monoclinic RbKGe₂H₆ (space group Pm) | DFT (r2SCAN) | G_VRH 7.47 GPa | aggregate Young's modulus Y (VRH) 18.65 GPa | Hill-averaged Poisson ratio 0.247 | polycrystalline longitudinal elastic wave velocity v_l 2.950 km/s | polycrystalline transverse sound velocity 1.708 km/s
rhombohedral Cs₂Rb₂KCuP₂ (space group R-3m) | hybrid DFT (HSE06) | calculated band gap 1.40 eV
monoclinic KRb₅Cu₂Br₄ (space group C2/m), lattice parameters set to KRb₅Au₂Br₄ values | DFT (r2SCAN) | elastic Debye temperature θ_D 137.5 K
monoclinic FeCo₄Ni₈ (space group C2/m), under 2 GPa pressure | hybrid DFT (HSE06) | magnetic moment 1.31 Bohr magnetons per atom
BaSrZrS4 (space group P21/m), on the lattice of BaSrTiS4 | DFT-PBEsol | calculated direct gap E_g,dir 2.078 eV
cubic PbIn₂O₄ (space group Fd-3m) | DFT (r2SCAN) | single-crystal elastic constant C44 26.74 GPa | Hill-averaged Poisson ratio 0.410 | polycrystalline longitudinal elastic wave velocity v_l 4.628 km/s | polycrystalline transverse sound velocity 1.810 km/s | elastic Debye temperature θ_D 246.0 K
monoclinic K₂AgAuSe₂ (space group C2/m) | DFT (r2SCAN) | polycrystalline transverse sound velocity 1.311 km/s | elastic Debye temperature θ_D 141.0 K
monoclinic Hf₂Pt₃SSe₉ (space group Cm) | HSE06+D3 | mass per unit volume 8.202 g/cm3 | average distance from each atom to its closest neighbor 2.506 angstrom | unit-cell parameter a 22.33 angstrom | unit-cell parameter b 3.690 angstrom | cell parameter along the c axis 8.463 angstrom | angle between the a and c axes of the conventional cell 101.9 degrees
Mn2Ir (space group C2/m), at 3 GPa | DFT (r2SCAN) | maximum distance from Mn to its first-shell neighbors 2.725 angstrom | volumetric strain -0.912 %
monoclinic Nb₃VSe₁₀ (space group Pm) | r²SCAN+D3(BJ) | unit-cell parameter a 8.136 angstrom | unit-cell parameter b 4.909 angstrom | cell parameter along the c axis 8.965 angstrom | mass per unit volume 5.193 g/cm3 | average distance from each atom to its closest neighbor 2.371 angstrom | angle between the a and c axes of the conventional cell 91.43 degrees
C10H2F2O2S2 (space group C2/c) | rVV10 (remark: doubtful) | electron effective mass 4.17 m0
2H-WSe₂ | mTASK (remark: doubtful) | electron effective mass 0.55 m0
tetragonal K₂MgBr₂Cl₂ (space group I4/mmm) | PET-MAD-S 1.6 (machine-learned potential) | lowest Γ-point phonon frequency excluding acoustic modes (imaginary reported as negative) 60.18 1/cm
tetragonal Nb₂MoIr (space group P4/mmm) | WC (remark: doubtful: it includes the strain energy of another functional's geometry) | heat of formation -0.28 eV/atom
C10H10CuN2S8 (space group P-1) | HSE06+D3(BJ) | calculated band gap 0.00 eV
NbNi7 (space group Fm-3m) | DFT (r2SCAN) (remark: doubtful) | volume per atom 11.3 Å³/atom